First-principles data

r²SCAN+D3(BJ) gives Sn2PtS6 (space group C2/m) an effective mass of electrons of 0.46 mₑ. DFT-r2SCAN gives VCoSi (space group R-3m) (remark: doubtful: the gap is so narrow that the bands may be inverted) an effective mass of electrons of 4.36 mₑ. r²SCAN+D3(BJ) gives Ga4Ge4TeS3 (space group Pm) an effective mass of electrons of 0.16 mₑ. DFT (LDA) gives a nanosheet of MoSSe (space group R3m) (1 ML) an effective mass of electrons of 0.50 mₑ.